Crystal	Symmetry	Functional	Result
Ni₇PtAs₂	I4/mmm	r2SCAN meta-GGA	Fermi-level DOS including spin-orbit effects 0.85 per eV per atom
VBr₂·2H₂O	C2/m	HSE06 hybrid DFT	calculated energy band gap 3.93 eV
Y₂MnO₂Se₂	C2/m	r2SCAN meta-GGA	occupation n_4d per Y atom 1.3; centre of gravity of the occupied Y 4d states with respect to the top of the valence band -4.07 eV; occupation n_3d per Mn atom 5.2; centre of gravity of the occupied Mn 3d states with respect to the top of the valence band -2.88 eV; occupation n_2p per O atom 5.0; centre of gravity of the occupied O 2p states with respect to the top of the valence band -4.60 eV
Y₄GaSe₂S	P2/m	r2SCAN meta-GGA	formation energy from the elements -1.80 eV/atom